Computed values

Crystal  System  Functional  Remark  Bader charge on P at the site of attack [e]  Bader charge on the leaving O atom [e]
borophosphosilicate glass with three B and two P to 14 Si (modelled as Si28B6P4O75)  reaction P-O + H2 → P-H + H-O of one molecule with one P-O bond, at one 1.58 Å bond picked for a low transition state, with the attacked P bonded to 4 O, and the leaving O to 1 P and 1 Si at an angle of 122° to the bond, before the molecule comes  r²SCAN+rVV10  the glass is a bond-switching model  3.74  -1.59
phosphorus-doped oxide (PSG) with 1 P per 8 Si (Si$_{32}$P$_4$O$_{74}$ cell)  reaction P-O + HCl → P-Cl + H-O of one molecule with one P-O bond, at one 1.58 Å bond picked for a low transition state, with the attacked P bonded to 4 O, and the leaving O to 1 P and 1 Si at an angle of 137° to the bond, before the molecule comes  r²SCAN+rVV10  the glass is a bond-switching model  3.76  -1.59